Computed values

ωB97M-V/SMD//B3LYP-D4 run on Si-O hydrolysis step of Si(OH)₂-O within the strained SiO₂ model ring Si(OH)₂O(SiH₂O), in water, 3 additional explicit water molecules, pure water, associative mechanism (remark: this method missed its lab check; no saddle was found, so a constrained structure stands in for it) finished: electronic energy of TS3 (Si-O bond cleavage) relative to the separated reactants = -29.4 kJ mol⁻¹
ωB97M-V/SMD//B3LYP-D4 run on Si nitride Si-N scission by H₃PO₄ (SiF₃-NHSiH₃ cluster, aqueous phase), 2 additional explicit H₂O, etchant at 1 mol L⁻¹, associative reaction path (remark: this method missed its lab check; no saddle was found, so a constrained structure stands in for it) finished: electronic energy of TS3 (Si-N bond cleavage) relative to the separated reactants = -34.4 kJ mol⁻¹